| Formula | Method | Surface energy per unit area [J m⁻²] | Chemical-potential margin to the nearest phase boundary [eV] | ΔE (segregation) [eV] |
|---|---|---|---|---|
| Ge in Si(001) at −4% strain under Te at Δμ = −0.35 eV | LDA | 0.765 | 0.55 | -0.0273 |